Simulation summary

Ir₃TiO₈ (P2/m), ε_[001] = +2%, uniaxial
functional: LDA
longest distance from Ti to its first shell of neighbours: 1.971 Å
mean transverse strain: -0.893 %